Calculated properties

Within optB88-vdW, ordered CuS0.6Se0.4 (No. 160) is found to have a mean density of states in a window of roughly ±0.2 eV centred on EF of 0.876 states/eV per atom. ordered Mg0.25Cd0.5Zn0.25O (No. 156) was studied in PBEsol+U, where its calculated smallest direct gap equals 0.439 eV. Cs2S3 (Cmc21) was studied in HSE06@PBE, where its calculated smallest direct gap equals 2.443 eV. AgIr (No. 65) was studied in LDA (remark: doubtful: it includes the strain energy of another functional's geometry), where its ΔEf equals 0.42 eV/atom.